We ran transition-state theory on rev-vdW-DF2//r2SCAN+rVV10 (no better than guessing on published processes) on the initial uptake of (1-ethyl-1,4-cyclohexadiene)(ethylbenzene)ruthenium with no inhibitor on clean Ru(0001) relative to clean a-HfO2 (precursor pressure of 10 Pa) (remark: this method missed its lab check on sticking probabilities; first steps on ideal surfaces, not a film's selectivity; one patch of a glass that a learned potential made; this approach missed its lab check on selectivity; uptake on Ru(0001) may be too high; uptake on bare HfO2 is rough) and found that its log10 of the uptake rate on Ru(0001) over that on bare HfO2 (250 °C) is 6.5 and its log10 of the uptake rate on Ru(0001) over that on bare HfO2 (350 °C) is 6.0.